rev-vdW-DF2 gives OH adsorbed on the Mo(110) surface precovered with 2.9 × 10^14 (CH3)3CN/cm² (surface cell area 1.75 nm²) a Bader charge on the adsorbate (net) of -0.64 e, a work-function difference between the surface with and without the adsorbate of -0.11 eV and a harmonic ν_max of the adsorbate of 3601 cm⁻¹.